DFT-r2SCAN gives Be$_{31}$CoO$_{32}$ (space group No. 42) an energy of formation of -2.88 eV per atom.

DFT-r2SCAN predicts that monoclinic Ba$_{2}$BiTaO$_{6}$ has a shear modulus of 46 GPa and a Young's modulus of 125 GPa.